MS1 gives Sc2InSe (space group R3m, no. 160) a formation energy of -1.00 eV per atom.

r2SCAN predicts that MgCd3 (space group Pmmn) (remark: doubtful) has a 589 nm refractive index of 1.561.